[r²SCAN+rVV10] CrP2 (chromium diphosphide) [C2/m]: net moment = 0.0 μB per atom
[r²SCAN+rVV10] CuAlP2Se6 [R3]: density = 4.51 g/cm³, cohesive energy = 3.48 eV/atom